triclinic Al3InP2As2 [P1]
functional: HSE
remark: doubtful: it includes the strain energy of another functional's geometry
mixing energy relative to In2PAs and Al2PAs in the Cm structure: 9.913 meV atom⁻¹

triclinic AlIn3P2As2 [P1]
functional: HSE
remark: doubtful: it includes the strain energy of another functional's geometry
mixing energy relative to In2PAs and Al2PAs in the Cm structure: 5.557 meV atom⁻¹